Calculated properties

At the r2SCAN level, Ba2H2Te (I4/mmm) shows a density of 4.97 g/cm³ and a cohesive energy of 3.43 eV/atom.
At the r2SCAN level, Ti₄MoC₃N₂ (R-3m) shows a density of 5.90 g/cm³, an energy above competing phases of 48 meV/atom, a cohesive energy of 6.88 eV/atom and a states at Fermi level of 0.30 per eV per atom.
At the r2SCAN+rVV10 level, cesium hydride (Pm-3m) shows a density of 4.17 g/cm³, an energy above competing phases of -80 meV/atom and a cohesive energy of 1.86 eV/atom. When CsH (Fm-3m) is measured, the cohesive energy is 82.7 kcal/mol, or 1.79 eV per atom (298 K). When CsH (cubic, Fm-3m) is measured, the density is 3.42 g/cm³ (298 K).
At the r2SCAN level, GaAl3(AsO4)4 (I-4) shows a density of 3.01 g/cm³, an energy above competing phases of 14 meV/atom and a cohesive energy of 4.97 eV/atom.
According to r2SCAN, TmAl₃S₆ (I422) has a density of 3.32 g/cm³ and an energy above competing phases of 72 meV/atom.
At the r2SCAN level, NiCuAl2 (P4/mmm) shows a density of 5.96 g/cm³, an energy above competing phases of 19 meV/atom, a cohesive energy of 4.40 eV/atom and a states at Fermi level of 0.22 per eV per atom.
According to r2SCAN, CaIrSi (P2₁3) has a density of 6.84 g/cm³, a cohesive energy of 5.42 eV/atom and a states at Fermi level of 0.65 per eV per atom.
According to r2SCAN, L12 Pd₃Sn has a density of 11.35 g/cm³, an energy above competing phases of -41 meV/atom, a cohesive energy of 4.39 eV/atom and a states at Fermi level of 0.21 per eV per atom.